First-principles data

According to r²SCAN, Ru2IrSi3 [P4/mmm] has a length of lattice vector a of 2.957 angstrom, a lattice parameter c of 8.698 angstrom, a ρ_calc of 10.45 g/cm³, an average nearest-neighbor distance ⟨d_NN⟩ of 2.533 angstrom and a closest atom–atom distance of 2.522 angstrom.